Calculated properties

We ran r2SCAN with HSE06 band edges on the Ru_i defect in 3C-carborundum (remark: a lower state may be missing; a further charge may be stable) and found that its max. stable charge state q is 2 e and its lowest thermodynamically stable charge state is 0.00 e.
When the B_Si defect in tetragonal hafnium(IV) silicate (I41/amd, no. 141) is calculated with DD-RSH-CAM (remark: a charge may not be stable; this method missed its lab check), the max. stable charge state q is 3 e.
We ran r2SCAN with HSE06 band edges on the Ta_Zr defect in triclinic ordered Hf0.5Zr0.5O2 (P-1, no. 2) (ordered alloy) (remark: this method missed its lab check) and found that its max. stable charge state q is 1 e and its lowest thermodynamically stable charge state is -1 e.
We ran r2SCAN with HSE06 band edges on the Mg_Zr defect in ferroelectric orthorhombic zirconium(IV) oxide (remark: a further charge may be stable) and found that its max. stable charge state q is 0.00 e and its lowest thermodynamically stable charge state is -2 e.
We ran DD-RSH-CAM on the K_i defect in rutile (titanium(IV) oxide) (remark: a lower state may be missing; a further charge may be stable; this method missed its lab check) and found that its max. stable charge state q is 1 e and its lowest thermodynamically stable charge state is 0.00 e.
When Sc on Hf's site in HfO2 (Pca21) is calculated with HSE06 (remark: not checked against measurements), the max. stable charge state q is 1 e and the lowest thermodynamically stable charge state is -1 e.